Relaxed structures from a DFT study of the ligand transfer O* + CF4 → O-CF3* + F*, which hands F to a top Ti atom (originally bonded to 5 O) on bare anatase TiO2(101)

They can include metastable forms and reference structures, such as a clean host or a free molecule. Learned potentials proposed many of the starting structures, and made any amorphous part.

A slab (CF4O128Ti64), relaxed in r2SCAN+rVV10 with the first 48 atoms held:
197
Lattice="12.7285 0 0 -3.7716 12.1569 0 0 0 30" pbc="T T F"
O 11.499 0.903 6
O 6.255 2.423 6
O 1.01 3.942 6
O 8.494 5.462 6
O 3.249 6.982 6
O -1.995 8.501 6
O 5.488 10.021 6
O 0.244 11.54 6
O 8.688 0.63 6.66
O 3.443 2.15 6.66
O 10.927 3.67 6.66
O 5.682 5.189 6.66
O 0.438 6.709 6.66
O 7.922 8.229 6.66
O 2.677 9.748 6.66
O -2.568 11.268 6.66
Ti 2.732 0.33 6.878
Ti 10.216 1.849 6.878
Ti 4.971 3.369 6.878
Ti -0.273 4.889 6.878
Ti 7.211 6.408 6.878
Ti 1.966 7.928 6.878
Ti 9.45 9.448 6.878
Ti 4.205 10.967 6.878
Ti 12.449 0.203 7.408
O 1.151 1.494 7.402
Ti 7.205 1.722 7.408
O 8.635 3.014 7.402
Ti 1.96 3.242 7.408
O 3.39 4.533 7.402
Ti 9.444 4.762 7.408
O -1.854 6.053 7.402
Ti 4.199 6.281 7.408
O 5.63 7.573 7.402
Ti -1.045 7.801 7.408
O 0.385 9.092 7.402
Ti 6.439 9.32 7.408
O 7.869 10.612 7.402
Ti 1.194 10.84 7.408
O 2.624 12.132 7.402
O 10.98 1.286 8.378
O 5.735 2.806 8.378
O 0.491 4.326 8.378
O 7.974 5.845 8.378
O 2.73 7.365 8.378
O -2.515 8.884 8.378
O 4.969 10.404 8.378
O -0.276 11.924 8.378
O 7.549 1.469 9.449
O 2.304 2.989 9.449
O 9.788 4.509 9.449
O 4.543 6.028 9.449
O -0.701 7.548 9.449
O 6.783 9.068 9.449
O -3.706 12.107 9.449
O 1.539 10.587 9.451
Ti 11.386 0.987 10.323
Ti 6.142 2.506 10.323
Ti 0.897 4.026 10.323
Ti 8.381 5.546 10.323
Ti 3.136 7.066 10.323
Ti -2.108 8.585 10.323
Ti 5.375 10.105 10.323
Ti 0.133 11.623 10.323
O 4.7 1.224 10.381
O -0.545 2.744 10.38
O 6.939 4.264 10.38
O 1.694 5.783 10.38
O 9.178 7.303 10.38
O 3.934 8.822 10.381
O -1.31 10.342 10.381
O 6.173 11.862 10.381
O 2.375 0.593 10.929
O 9.858 2.112 10.93
O 4.614 3.632 10.929
O -0.63 5.152 10.931
O 6.853 6.671 10.929
O 1.609 8.191 10.931
O 9.093 9.711 10.929
O 3.848 11.23 10.932
Ti 8.43 0.82 10.988
Ti 3.185 2.339 10.986
Ti 10.669 3.86 10.987
Ti 5.425 5.379 10.987
Ti 0.18 6.899 10.987
Ti 7.664 8.418 10.987
Ti 2.42 9.938 10.992
Ti -2.825 11.458 10.986
O 12.243 0.356 11.845
O 6.997 1.875 11.845
O 1.753 3.395 11.845
O 9.237 4.915 11.845
O 3.992 6.436 11.846
O -1.252 7.955 11.845
O 6.231 9.474 11.846
O 0.988 10.992 11.848
O 8.773 0.567 12.955
O 3.529 2.086 12.953
O 11.012 3.606 12.954
O 5.768 5.126 12.953
O 0.525 6.647 12.954
O 8.007 8.165 12.953
O 2.766 9.682 12.961
O -2.481 11.205 12.953
Ti 12.586 0.103 13.812
Ti 7.341 1.621 13.814
Ti 2.097 3.142 13.812
Ti 9.581 4.662 13.813
Ti 4.335 6.183 13.811
Ti -0.908 7.702 13.813
Ti 6.574 9.222 13.812
Ti 1.334 10.738 13.815
O 5.913 0.329 13.871
O 0.669 1.85 13.87
O 8.153 3.369 13.869
O 2.907 4.89 13.869
O 10.392 6.409 13.869
O 5.147 7.929 13.874
O -0.096 9.448 13.871
O 7.385 10.969 13.869
O 11.072 1.22 14.417
O 5.827 2.737 14.419
O 0.581 4.258 14.415
O 8.066 5.778 14.418
O 2.824 7.296 14.43
O -2.422 8.817 14.418
O 5.062 10.336 14.426
O -0.183 11.856 14.42
Ti 4.384 1.455 14.476
Ti -0.86 2.976 14.477
Ti 6.625 4.494 14.474
Ti 1.379 6.015 14.476
Ti 8.864 7.535 14.475
Ti 3.621 9.053 14.492
Ti -1.625 10.575 14.476
Ti 5.859 12.094 14.477
O 2.978 2.492 15.349
O 5.217 5.53 15.347
O 7.458 8.573 15.348
O -3.032 11.611 15.349
O 8.221 0.973 15.351
O 10.462 4.013 15.351
O -0.029 7.053 15.351
O 2.212 10.091 15.357
O 4.793 1.154 16.422
O -0.453 2.677 16.422
O 7.031 4.196 16.419
O 1.773 5.704 16.419
O 9.27 7.236 16.419
O 4.032 8.758 16.438
O -1.218 10.274 16.421
O 6.269 11.805 16.42
Ti 8.565 0.723 17.394
O 1.891 0.949 17.39
Ti 3.322 2.237 17.393
O 9.373 2.472 17.396
Ti 10.802 3.761 17.393
O 4.13 3.983 17.391
Ti 5.554 5.284 17.381
O -1.117 5.509 17.397
Ti 0.313 6.798 17.393
O 6.367 7.031 17.391
Ti 7.796 8.323 17.385
O 1.126 8.545 17.396
Ti 2.557 9.836 17.399
O 8.613 10.069 17.391
Ti -2.688 11.358 17.392
O 3.366 11.585 17.4
Ti 5.556 0.592 17.921
Ti 0.311 2.114 17.921
Ti 7.789 3.638 17.922
Ti 2.546 5.147 17.914
Ti 10.03 6.675 17.921
Ti 4.794 8.192 17.946
Ti -0.454 9.711 17.92
Ti 7.032 11.237 17.917
O 12.333 0.293 18.148
O 7.083 1.813 18.145
O 1.841 3.327 18.15
O 9.321 4.853 18.145
O 4.068 6.367 18.112
O -1.166 7.89 18.145
O 6.321 9.421 18.127
O 1.074 10.928 18.147
O 9.518 0.022 18.799
O 4.272 1.537 18.801
O 11.754 3.059 18.8
O 6.504 4.586 18.796
O 1.27 6.099 18.799
O 8.745 7.622 18.797
O 3.496 9.137 18.814
O -1.737 10.658 18.8
F 5.539 7.62 20.273
F 3.648 6.905 21.07
C 4.762 7.534 21.378
F 4.5 8.749 21.804
F 5.429 6.862 22.291

A slab (CF4O128Ti64), relaxed in r2SCAN+rVV10 with the first 48 atoms held:
197
Lattice="12.7285 0 0 -3.7716 12.1569 0 0 0 30" pbc="T T F"
O 11.499 0.903 6
O 6.255 2.423 6
O 1.01 3.942 6
O 8.494 5.462 6
O 3.249 6.982 6
O -1.995 8.501 6
O 5.488 10.021 6
O 0.244 11.54 6
O 8.688 0.63 6.66
O 3.443 2.15 6.66
O 10.927 3.67 6.66
O 5.682 5.189 6.66
O 0.438 6.709 6.66
O 7.922 8.229 6.66
O 2.677 9.748 6.66
O -2.568 11.268 6.66
Ti 2.732 0.33 6.878
Ti 10.216 1.849 6.878
Ti 4.971 3.369 6.878
Ti -0.273 4.889 6.878
Ti 7.211 6.408 6.878
Ti 1.966 7.928 6.878
Ti 9.45 9.448 6.878
Ti 4.205 10.967 6.878
Ti 12.449 0.203 7.408
O 1.151 1.494 7.402
Ti 7.205 1.722 7.408
O 8.635 3.014 7.402
Ti 1.96 3.242 7.408
O 3.39 4.533 7.402
Ti 9.444 4.762 7.408
O -1.854 6.053 7.402
Ti 4.199 6.281 7.408
O 5.63 7.573 7.402
Ti -1.045 7.801 7.408
O 0.385 9.092 7.402
Ti 6.439 9.32 7.408
O 7.869 10.612 7.402
Ti 1.194 10.84 7.408
O 2.624 12.132 7.402
O 10.98 1.286 8.378
O 5.735 2.806 8.378
O 0.491 4.326 8.378
O 7.974 5.845 8.378
O 2.73 7.365 8.378
O -2.515 8.884 8.378
O 4.969 10.404 8.378
O -0.276 11.924 8.378
O 7.549 1.469 9.449
O 2.304 2.989 9.449
O 9.789 4.509 9.449
O 4.543 6.029 9.449
O -0.701 7.548 9.45
O 6.783 9.068 9.449
O -3.706 12.107 9.449
O 1.539 10.586 9.451
Ti 11.386 0.987 10.323
Ti 6.141 2.506 10.322
Ti 0.897 4.026 10.323
Ti 8.381 5.546 10.322
Ti 3.135 7.066 10.322
Ti -2.108 8.585 10.323
Ti 5.374 10.105 10.323
Ti 0.133 11.622 10.323
O 4.7 1.223 10.381
O -0.546 2.745 10.38
O 6.939 4.263 10.38
O 1.694 5.784 10.38
O 9.178 7.303 10.38
O 3.933 8.822 10.381
O -1.31 10.342 10.381
O 6.173 11.862 10.38
O 2.375 0.593 10.929
O 9.858 2.112 10.931
O 4.614 3.632 10.928
O -0.631 5.152 10.931
O 6.853 6.672 10.928
O 1.609 8.191 10.932
O 9.092 9.711 10.929
O 3.848 11.23 10.932
Ti 8.43 0.822 10.987
Ti 3.185 2.339 10.986
Ti 10.669 3.861 10.987
Ti 5.425 5.379 10.985
Ti 0.18 6.9 10.988
Ti 7.664 8.419 10.986
Ti 2.42 9.938 10.992
Ti -2.825 11.458 10.986
O 12.243 0.357 11.845
O 6.997 1.875 11.845
O 1.753 3.395 11.845
O 9.237 4.916 11.845
O 3.993 6.436 11.845
O -1.252 7.955 11.846
O 6.23 9.473 11.846
O 0.988 10.992 11.848
O 8.772 0.566 12.955
O 3.528 2.086 12.953
O 11.013 3.607 12.955
O 5.768 5.127 12.951
O 0.525 6.647 12.956
O 8.007 8.165 12.953
O 2.766 9.683 12.962
O -2.482 11.205 12.954
Ti 12.586 0.103 13.812
Ti 7.341 1.621 13.813
Ti 2.096 3.142 13.812
Ti 9.581 4.662 13.812
Ti 4.334 6.183 13.809
Ti -0.908 7.702 13.814
Ti 6.574 9.221 13.812
Ti 1.335 10.737 13.816
O 5.913 0.329 13.871
O 0.668 1.851 13.87
O 8.152 3.369 13.867
O 2.906 4.891 13.868
O 10.392 6.409 13.869
O 5.147 7.929 13.874
O -0.097 9.448 13.872
O 7.384 10.969 13.868
O 11.071 1.22 14.418
O 5.826 2.737 14.416
O 0.582 4.258 14.418
O 8.066 5.778 14.418
O 2.823 7.296 14.428
O -2.423 8.817 14.418
O 5.062 10.336 14.428
O -0.183 11.856 14.42
Ti 4.384 1.455 14.476
Ti -0.86 2.976 14.477
Ti 6.626 4.494 14.47
Ti 1.379 6.015 14.478
Ti 8.865 7.535 14.474
Ti 3.62 9.054 14.492
Ti -1.625 10.575 14.476
Ti 5.858 12.094 14.478
O 2.977 2.493 15.349
O 5.216 5.528 15.345
O 7.46 8.575 15.347
O -3.033 11.611 15.349
O 8.22 0.974 15.351
O 10.461 4.014 15.351
O -0.029 7.053 15.352
O 2.212 10.091 15.357
O 4.792 1.156 16.422
O -0.454 2.678 16.423
O 7.03 4.194 16.416
O 1.777 5.709 16.423
O 9.27 7.237 16.42
O 4.027 8.753 16.441
O -1.219 10.274 16.422
O 6.268 11.805 16.421
Ti 8.564 0.724 17.394
O 1.891 0.95 17.391
Ti 3.32 2.24 17.392
O 9.372 2.473 17.395
Ti 10.802 3.762 17.394
O 4.128 3.986 17.389
Ti 5.553 5.285 17.374
O -1.118 5.51 17.397
Ti 0.312 6.8 17.395
O 6.365 7.031 17.381
Ti 7.792 8.323 17.384
O 1.124 8.546 17.399
Ti 2.556 9.837 17.4
O 8.611 10.069 17.392
Ti -2.689 11.359 17.392
O 3.365 11.587 17.4
Ti 5.555 0.594 17.921
Ti 0.309 2.115 17.921
Ti 7.789 3.638 17.918
Ti 2.546 5.15 17.919
Ti 10.027 6.676 17.922
Ti -0.456 9.712 17.921
Ti 7.03 11.236 17.917
Ti 4.789 8.191 17.95
O 12.332 0.294 18.147
O 7.082 1.815 18.145
O 1.84 3.329 18.148
O 9.32 4.854 18.146
O 4.072 6.367 18.127
O -1.169 7.891 18.146
O 6.318 9.42 18.126
O 1.073 10.93 18.146
O 9.517 0.023 18.8
O 4.271 1.54 18.8
O 11.753 3.06 18.8
O 6.505 4.592 18.791
O 1.266 6.099 18.801
O 8.738 7.618 18.797
O 3.497 9.142 18.814
O -1.739 10.659 18.8
F 5.732 7.657 20.297
F 4.818 5.841 21.061
F 6.938 6.181 21.323
C 5.752 6.741 21.288
F 5.509 7.364 22.425

A slab (CF4O128Ti64), relaxed in r2SCAN+rVV10 with the first 48 atoms held:
197
Lattice="12.7285 0 0 -3.7716 12.1569 0 0 0 30" pbc="T T F"
O 11.499 0.903 6
O 6.255 2.423 6
O 1.01 3.942 6
O 8.494 5.462 6
O 3.249 6.982 6
O -1.995 8.501 6
O 5.488 10.021 6
O 0.244 11.54 6
O 8.688 0.63 6.66
O 3.443 2.15 6.66
O 10.927 3.67 6.66
O 5.682 5.189 6.66
O 0.438 6.709 6.66
O 7.922 8.229 6.66
O 2.677 9.748 6.66
O -2.568 11.268 6.66
Ti 2.732 0.33 6.878
Ti 10.216 1.849 6.878
Ti 4.971 3.369 6.878
Ti -0.273 4.889 6.878
Ti 7.211 6.408 6.878
Ti 1.966 7.928 6.878
Ti 9.45 9.448 6.878
Ti 4.205 10.967 6.878
Ti 12.449 0.203 7.408
O 1.151 1.494 7.402
Ti 7.205 1.722 7.408
O 8.635 3.014 7.402
Ti 1.96 3.242 7.408
O 3.39 4.533 7.402
Ti 9.444 4.762 7.408
O -1.854 6.053 7.402
Ti 4.199 6.281 7.408
O 5.63 7.573 7.402
Ti -1.045 7.801 7.408
O 0.385 9.092 7.402
Ti 6.439 9.32 7.408
O 7.869 10.612 7.402
Ti 1.194 10.84 7.408
O 2.624 12.132 7.402
O 10.98 1.286 8.378
O 5.735 2.806 8.378
O 0.491 4.326 8.378
O 7.974 5.845 8.378
O 2.73 7.365 8.378
O -2.515 8.884 8.378
O 4.969 10.404 8.378
O -0.276 11.924 8.378
O 2.305 2.989 9.449
O 9.789 4.508 9.45
O 4.544 6.028 9.449
O -0.701 7.548 9.45
O 6.783 9.068 9.45
O 1.539 10.587 9.449
O -3.706 12.107 9.449
O 7.55 1.469 9.452
Ti 11.386 0.987 10.322
Ti 6.144 2.505 10.323
Ti 0.897 4.026 10.322
Ti 8.381 5.545 10.322
Ti 3.137 7.066 10.322
Ti -2.108 8.585 10.322
Ti 5.376 10.105 10.322
Ti 0.131 11.624 10.322
O 4.701 1.224 10.381
O -0.545 2.744 10.38
O 6.94 4.263 10.38
O 1.694 5.784 10.38
O 9.178 7.303 10.38
O 3.934 8.823 10.38
O -1.311 10.342 10.38
O 6.173 11.862 10.381
O 2.375 0.593 10.929
O 9.859 2.112 10.932
O 4.615 3.632 10.929
O -0.631 5.152 10.93
O 6.853 6.671 10.929
O 1.609 8.191 10.93
O 9.092 9.711 10.929
O 3.848 11.23 10.931
Ti 8.431 0.82 10.992
Ti 3.186 2.34 10.986
Ti 10.669 3.86 10.987
Ti 5.425 5.379 10.986
Ti 0.18 6.899 10.987
Ti 7.664 8.418 10.986
Ti 2.419 9.938 10.987
Ti -2.825 11.458 10.986
O 12.242 0.356 11.846
O 6.999 1.875 11.848
O 1.754 3.395 11.845
O 9.237 4.915 11.846
O 3.993 6.435 11.845
O -1.252 7.954 11.846
O 6.232 9.475 11.846
O 0.987 10.994 11.845
O 8.777 0.565 12.961
O 3.53 2.087 12.953
O 11.012 3.606 12.955
O 5.769 5.125 12.954
O 0.524 6.646 12.954
O 8.008 8.166 12.953
O 2.765 9.687 12.954
O -2.482 11.204 12.953
Ti 12.586 0.104 13.811
Ti 7.345 1.62 13.814
Ti 2.098 3.143 13.812
Ti 9.58 4.661 13.813
Ti 4.337 6.181 13.812
Ti -0.908 7.701 13.812
Ti 6.575 9.222 13.811
Ti 1.331 10.741 13.813
O 5.915 0.331 13.871
O 0.668 1.851 13.869
O 8.153 3.368 13.871
O 2.908 4.889 13.87
O 10.392 6.409 13.869
O 5.147 7.93 13.869
O -0.097 9.448 13.869
O 7.386 10.968 13.873
O 11.074 1.219 14.425
O 5.828 2.738 14.42
O 0.583 4.259 14.416
O 8.066 5.777 14.419
O 2.822 7.297 14.415
O -2.422 8.817 14.418
O 5.063 10.335 14.43
O -0.183 11.856 14.418
Ti 4.386 1.457 14.476
Ti -0.859 2.977 14.477
Ti 6.624 4.494 14.476
Ti 1.38 6.015 14.476
Ti 8.865 7.533 14.473
Ti 3.619 9.054 14.476
Ti -1.624 10.574 14.474
Ti 5.861 12.093 14.49
O 2.979 2.493 15.349
O 5.218 5.532 15.349
O 7.458 8.57 15.348
O -3.031 11.611 15.348
O 8.223 0.973 15.357
O 10.46 4.012 15.351
O -0.027 7.053 15.351
O 2.212 10.093 15.351
O 4.793 1.155 16.421
O -0.448 2.688 16.42
O 7.033 4.194 16.422
O 1.787 5.716 16.421
O 9.271 7.235 16.419
O 4.014 8.745 16.419
O -1.218 10.275 16.42
O 6.271 11.797 16.436
Ti 8.567 0.718 17.396
O 1.896 0.952 17.39
Ti 3.324 2.24 17.392
O 9.378 2.468 17.401
Ti 10.805 3.762 17.394
O 4.132 3.988 17.39
Ti 5.562 5.277 17.392
O -1.116 5.511 17.397
Ti 0.314 6.8 17.393
O 6.37 7.022 17.392
Ti 7.795 8.323 17.381
O 1.123 8.548 17.396
Ti 2.553 9.837 17.393
O 8.608 10.07 17.391
Ti -2.692 11.362 17.385
O 3.365 11.584 17.396
Ti 5.557 0.593 17.919
Ti 0.315 2.119 17.916
Ti 7.796 3.632 17.92
Ti 2.551 5.153 17.92
Ti 10.029 6.677 17.921
Ti 4.787 8.187 17.914
Ti -0.459 9.714 17.921
Ti 7.034 11.231 17.944
O 12.332 0.304 18.124
O 7.086 1.81 18.144
O 1.845 3.332 18.147
O 9.323 4.853 18.145
O 4.081 6.366 18.148
O -1.167 7.892 18.145
O 6.309 9.406 18.111
O 1.074 10.929 18.146
O 9.506 0.016 18.812
O 4.275 1.54 18.8
O 11.759 3.06 18.799
O 6.513 4.576 18.801
O 1.266 6.098 18.799
O 8.745 7.626 18.796
O 3.51 9.138 18.799
O -1.743 10.662 18.797
F 7.79 10.676 20.277
F 5.954 9.858 21.102
C 7.012 10.589 21.381
F 6.652 11.799 21.741
F 7.721 10.02 22.332

A slab (CF4O128Ti64), relaxed in r2SCAN+rVV10 with the first 48 atoms held:
197
Lattice="12.7285 0 0 -3.7716 12.1569 0 0 0 30" pbc="T T F"
O 11.499 0.903 6
O 6.255 2.423 6
O 1.01 3.942 6
O 8.494 5.462 6
O 3.249 6.982 6
O -1.995 8.501 6
O 5.488 10.021 6
O 0.244 11.54 6
O 8.688 0.63 6.66
O 3.443 2.15 6.66
O 10.927 3.67 6.66
O 5.682 5.189 6.66
O 0.438 6.709 6.66
O 7.922 8.229 6.66
O 2.677 9.748 6.66
O -2.568 11.268 6.66
Ti 2.732 0.33 6.878
Ti 10.216 1.849 6.878
Ti 4.971 3.369 6.878
Ti -0.273 4.889 6.878
Ti 7.211 6.408 6.878
Ti 1.966 7.928 6.878
Ti 9.45 9.448 6.878
Ti 4.205 10.967 6.878
Ti 12.449 0.203 7.408
O 1.151 1.494 7.402
Ti 7.205 1.722 7.408
O 8.635 3.014 7.402
Ti 1.96 3.242 7.408
O 3.39 4.533 7.402
Ti 9.444 4.762 7.408
O -1.854 6.053 7.402
Ti 4.199 6.281 7.408
O 5.63 7.573 7.402
Ti -1.045 7.801 7.408
O 0.385 9.092 7.402
Ti 6.439 9.32 7.408
O 7.869 10.612 7.402
Ti 1.194 10.84 7.408
O 2.624 12.132 7.402
O 10.98 1.286 8.378
O 5.735 2.806 8.378
O 0.491 4.326 8.378
O 7.974 5.845 8.378
O 2.73 7.365 8.378
O -2.515 8.884 8.378
O 4.969 10.404 8.378
O -0.276 11.924 8.378
O 7.548 1.468 9.449
O 2.303 2.989 9.45
O 9.787 4.51 9.448
O -0.7 7.549 9.45
O -3.706 12.108 9.45
O 4.539 6.027 9.453
O 6.782 9.072 9.452
O 1.544 10.583 9.462
Ti 11.387 0.987 10.322
Ti 6.138 2.507 10.321
Ti 0.896 4.025 10.321
Ti 8.378 5.548 10.32
Ti 3.132 7.063 10.322
Ti -2.109 8.588 10.321
Ti 5.376 10.109 10.322
Ti 0.138 11.618 10.302
O 4.699 1.22 10.381
O -0.549 2.747 10.378
O 6.934 4.266 10.38
O 1.693 5.784 10.381
O 9.175 7.306 10.38
O 3.932 8.824 10.38
O -1.307 10.344 10.382
O 6.172 11.863 10.381
O 2.375 0.592 10.926
O 9.856 2.113 10.933
O 4.612 3.631 10.93
O -0.632 5.154 10.933
O 6.85 6.674 10.926
O 1.609 8.191 10.939
O 9.093 9.713 10.931
O 3.848 11.229 10.939
Ti 8.429 0.825 10.991
Ti 3.182 2.336 10.992
Ti 10.667 3.862 10.989
Ti 5.424 5.379 10.991
Ti 0.177 6.899 10.991
Ti 7.664 8.419 10.991
Ti 2.44 9.923 11.023
Ti -2.823 11.461 10.992
O 12.242 0.36 11.843
O 6.993 1.878 11.842
O 1.749 3.395 11.843
O 9.231 4.919 11.841
O -1.255 7.958 11.842
O 0.987 10.993 11.848
O 3.99 6.45 11.851
O 6.216 9.471 11.851
O 8.76 0.563 12.958
O 3.52 2.089 12.958
O 11.002 3.614 12.953
O 5.757 5.138 12.951
O 0.524 6.66 12.958
O 7.993 8.173 12.951
O 2.77 9.68 13.005
O -2.487 11.213 12.958
Ti 1.32 10.748 13.744
Ti 12.581 0.113 13.812
Ti 7.325 1.626 13.811
Ti 2.085 3.144 13.811
Ti 9.569 4.67 13.807
Ti 4.313 6.185 13.811
Ti -0.918 7.715 13.811
Ti 6.566 9.242 13.81
O 5.897 0.334 13.869
O 0.657 1.859 13.87
O 8.139 3.377 13.86
O 2.889 4.903 13.864
O 10.38 6.419 13.859
O 5.127 7.943 13.918
O -0.106 9.462 13.87
O 7.368 10.981 13.864
O 11.06 1.231 14.408
O 5.814 2.744 14.412
O 0.567 4.265 14.407
O 8.055 5.786 14.412
O -2.432 8.827 14.412
O -0.196 11.865 14.429
Ti 4.369 1.459 14.492
Ti -0.874 2.986 14.482
Ti 6.619 4.496 14.469
Ti 1.36 6.019 14.488
O 2.817 7.3 14.479
Ti 8.861 7.54 14.47
O 5.057 10.34 14.479
Ti -1.632 10.588 14.493
Ti 5.848 12.111 14.489
Ti 3.653 9.03 14.608
O 8.201 0.991 15.347
O 2.959 2.502 15.347
O 10.444 4.026 15.345
O 5.197 5.529 15.337
O -0.052 7.066 15.347
O 7.454 8.591 15.338
O -3.047 11.626 15.348
O 2.163 10.129 15.359
O 4.784 1.192 16.439
O -0.478 2.694 16.426
O 7.006 4.213 16.411
O 1.716 5.691 16.424
O 9.246 7.254 16.412
O -1.255 10.272 16.44
O 6.267 11.868 16.424
O 3.929 8.827 16.593
Ti 2.47 9.901 17.195
Ti 8.535 0.753 17.398
O 1.866 0.968 17.374
Ti 3.296 2.239 17.402
O 9.339 2.503 17.386
Ti 10.771 3.785 17.391
O 4.096 3.987 17.376
Ti 5.489 5.275 17.356
O -1.158 5.532 17.386
Ti 0.276 6.821 17.396
O 6.287 7.088 17.374
Ti 7.782 8.388 17.356
O 1.084 8.568 17.372
O 8.6 10.101 17.377
Ti -2.696 11.383 17.402
O 3.334 11.617 17.379
Ti 5.534 0.614 17.949
Ti 0.279 2.137 17.933
Ti 7.755 3.668 17.927
Ti 2.497 5.155 17.923
Ti 9.989 6.7 17.927
Ti 7.011 11.281 17.923
Ti -0.481 9.726 17.95
O 9.286 4.879 18.15
O 4.003 6.365 18.065
O 6.3 9.484 18.063
O 1.02 10.97 18.066
O 12.321 0.318 18.167
O 7.061 1.841 18.16
O 1.813 3.332 18.167
O -1.2 7.904 18.161
Ti 4.914 8.099 18.207
O 9.483 0.047 18.8
O 4.233 1.551 18.815
O 11.72 3.086 18.799
O 6.454 4.617 18.772
O 1.231 6.124 18.799
O 8.696 7.662 18.773
O -1.762 10.692 18.815
O 3.306 9.272 18.985
F 5.321 7.804 19.901
C 2.807 9.626 20.161
F 1.506 9.236 20.287
F 2.807 10.98 20.312
F 3.463 9.121 21.194
